First-principles data

formula & space group & method & result \\
\hline
Ba$_{4}$SrBi$_{3}$O$_{12}$ & Im$\bar{3}$m & r2SCAN & electric field gradient asymmetry η at the bismuth nucleus 0.00; unsigned quadrupole coupling constant (QCC) of Bi 504 MHz; highest nuclear quadrupole resonance frequency of bismuth 84.1 MHz \\
SrIn$_{2}$CrF$_{8}$ & P$\bar{1}$ & r²SCAN+U & stiffness coefficient c$_{11}$ 35.7 GPa; stiffness coefficient c$_{12}$ 22.4 GPa; stiffness coefficient c$_{13}$ 34.0 GPa; stiffness coefficient c$_{22}$ 67.4 GPa; stiffness coefficient c$_{23}$ 46.4 GPa; stiffness coefficient c$_{33}$ 143 GPa \\
ScIrGa$_{2}$ & P2$_{1}$/m & r2SCAN & average QTAIM charge of Sc 1.64 e; average QTAIM charge of Ir -1.76 e; average QTAIM charge of Ga 0.06 e \\
Li$_{4}$Ni$_{3}$Fe$_{3}$Sn$_{2}$O$_{16}$ & Cm & r²SCAN+U & average QTAIM charge of Li 0.89 e; average QTAIM charge of Ni 1.49 e; average QTAIM charge of Fe 1.94 e; average QTAIM charge of Sn 2.56 e; average QTAIM charge of O -1.19 e \\
potassium silver nitrate & C2/c & r2SCAN & VB1–VB2 splitting 0.00 eV \\
MnGeI4 & C2/m & r²SCAN+U+rVV10 & average volume per atom 34.8 Å³/atom \\
CuPtGaO$_{4}$ & Imma & r²SCAN+U & E_above_hull 49 meV per atom; ρ$_{calc}$ 8.38 g/cm3; energy of formation including the spin-orbit interaction -1.225 eV per atom \\
TiMnCo$_{2}$ & P4/mmm & r2SCAN & ⟨V$_{Bader}$⟩(Ti) 9.4 Å3; ⟨V$_{Bader}$⟩(Mn) 11.6 Å3; ⟨V$_{Bader}$⟩(Co) 14.4 Å3 \\
Y$_{5}$Rh$_{4}$Pt & P4/mmm & r2SCAN & electron occupation of the 4d subshell per yttrium atom 2.0; centre of gravity of the occupied Y 4d states with respect to the Fermi energy -2.66 eV; electron occupation of the 4d subshell per rhodium atom 8.4; centre of gravity of the occupied Rh 4d states with respect to the Fermi energy -2.47 eV; electron occupation of the 5d subshell per platinum atom 9.0; centre of gravity of the occupied Pt 5d states with respect to the Fermi energy -3.69 eV \\
YPtZn$_{2}$Al & Imm2 & r2SCAN & reflectance at 450 nm 49 %; reflectance at 550 nm 54 %; reflectance at 633 nm 72 %; reflectance at 650 nm 73 % \\
La4AuAsS2 & P2/m & r²SCAN+rVV10 & electron occupation of the 4s subshell per arsenic atom 1.5; centre of gravity of the occupied As 4s states with respect to the Fermi energy -10.38 eV; electron occupation of the 4p subshell per arsenic atom 3.7; centre of gravity of the occupied As 4p states with respect to the Fermi energy -2.39 eV; electron occupation of the 3p subshell per sulfur atom 4.5; centre of gravity of the occupied S 3p states with respect to the Fermi energy -4.38 eV \\
Ba6Bi2Al12O27 & R3 & r²SCAN shifted to the HSE06 gap+SOC & absorption threshold for vertical transitions at α = 1 μm⁻¹ 4.55 eV; calculated absorption onset relative to the band gap 0.41 eV; absorption threshold for vertical transitions at α = 10 μm⁻¹ 4.67 eV; α at 589 nm (direct transitions only) 0.00 per μm; photovoltaic efficiency limit of a 0.5 μm film from direct optical transitions 0.0 % \\